Computed values

compound	method	remark	log10 of the forward rate constant in s⁻¹ at 200 °C	log10 of the forward rate constant in s⁻¹ at 300 °C	log10 of the forward rate constant in s⁻¹ at 400 °C	log10 of the reverse rate constant in s⁻¹ at 300 °C, per site at unit coverages
decomposition of CH2CH* into CH2C* and H* over Si/Ti-terminated TiSi2(131) in the C54 phase (lattice constants ordered a < b < c)	harmonic transition-state theory on optB88-vdW//rev-vdW-DF2	the same calculation in rev-vdW-DF2 missed its lab check on barriers	6.0	7.3	8.2	8.5